DFT results

When Cr2LiO4 in P2/m is calculated with r2SCAN+U, the volume is 8.9 Å³ per atom.
We ran optB86b-vdW on IrBaSi in P4/nmm and found that its volume is 26.9 Å³ per atom.
When Au3La2Sb in Pmm2 is calculated with r2SCAN, the volume is 25.8 Å³ per atom.
We ran r2SCAN+rVV10 on NbKrBr5 in P-1 and found that its volume is 32.4 Å³ per atom.